Computed values

- orthorhombic CsPbCl3 in Pnma, no. 62: r2SCAN+rVV10 (remark: without LO-TO splitting) highest optical phonon frequency at Γ 251 cm-1
- La2ZnMnO6 in C2/m, no. 12: r2SCAN+U (remark: without LO-TO splitting) highest optical phonon frequency at Γ 688 cm-1